ωB97M-V/SMD//B3LYP-D4 gives TS2 of aqueous HF/H3PO4 etching of the Si-N bond in Si(OH)F2-NHSiH3, a silicon nitride cluster (3 further explicit waters, etchant at 1 mol/L, its parts already together, associative path; at this point: H transfer) a bond order (Wiberg) of the Si–N linkage to the departing fragment of 0.64, an IAO atomic charge at the Si centre of 1.98 e and a q_IAO(leaving N) of -1.09 e.
DFT-HSE06 gives diffusion of the B interstitial or interstitialcy along the Σ3 (111)[1-10] symmetric tilt grain boundary in diamond-cubic Si (charge state q = +1) (remark: not checked against measurements; no finite-size charge correction; not relaxed in its magnetic state) an energy barrier to migration along [1-10] of 1.04 eV, an energy barrier to migration along [11-2] of 1.04 eV and a lowest activation energy for migration along the boundary minus that in the bulk of 0.28 eV.